Calculated properties

(001)-oriented scheelite-type CaMoO4 surface (I41/a, No. 88), 5.8 Å thin film | MS2 (remark: doubtful: it includes the strain energy of another functional's geometry) | surface formation energy 0.48 J/m2
VSe2 (P-3m1, No. 164), Sb-for-Se substitution, 1-in-16 doping, with +1.5% equibiaxial strain parallel to (0001) | PBE+D3(BJ) | lattice parameter a 3.342 Å | lattice parameter c 5.896 Å | mean dopant–neighbour distance over the 3 closest atoms 2.741 Å | volumetric strain based on volume per atom -0.320 %
AlN, sheet | HSE06 hybrid DFT | E_vac − E_CBM 2.08 eV
CdCl2, sheet | HSE06 hybrid DFT | theoretical max. energy gap near E_F 5.173 eV | theoretical E_LUMO − E_HOMO 5.173 eV
HfGe2Si3N8 (Pm, No. 6) | DFT (PBEsol) | formation enthalpy -0.81 eV/atom
Ta6C5Si (C2/m) | PET-OMAD-S (machine-learned potential) | average volume per atom 11.9 Å3/atom
(100)-oriented TiMoGe2Si2 surface (C2, No. 5), 8.4 Å thin film | DFT (PBEsol) (remark: doubtful: it includes the strain energy of another functional's geometry) | surface formation energy 1.76 J/m2
GaAlPSb (R3m), (11-20) surface, 6.2 Å film | SevenNet-0 (machine-learned potential) | surface formation energy 0.46 J/m2
(001)-oriented anatase HfO2 surface, 13.2 Å thin film | DFT (PBE) | mean nearest-neighbor separation 2.079 Å | distance between the top and bottom atomic planes of the slab 11.62 Å | closest atom–atom distance 2.072 Å
YSc2InGa2N6 (Cm, No. 8) | DFT (PBEsol) | theoretical band gap 1.33 eV
(101)-oriented Th3Ge2 surface (P4/mbm, No. 127), 3.6 Å thin film | r2SCAN meta-GGA | mean nearest-neighbor separation 2.914 Å | distance between the top and bottom atomic planes of the slab 3.011 Å | closest atom–atom distance 2.869 Å
Mg2SnSiN4 (Pc, No. 7) | DFT (PBEsol) | D_calc 4.273 g/cm^3 | mean nearest-neighbor separation 1.869 Å | lattice parameter a 5.247 Å | lattice parameter b 5.604 Å | lattice parameter c 8.452 Å | angle between the a and c axes of the conventional cell 128.2 °
InAlSb2 (R3m, No. 160) | PW91 (remark: doubtful: it includes the strain energy of another functional's geometry) | formation enthalpy -0.16 eV/atom
Ca2ZnGe3H2 (Pm, No. 6) | DFT (PBEsol) | DOS near E_F (about ±0.4 eV) 0.062 states/eV per atom
(010)-oriented Al5P2As3 surface (Cm, No. 8), 5.9 Å thin film | revPBE+D3(BJ) | E_vac − E_CBM 5.02 eV
(100)-oriented Ca2SnO4 surface (Pbam, No. 55), 8.6 Å thin film | DFT (PBEsol) | ionization energy 5.65 eV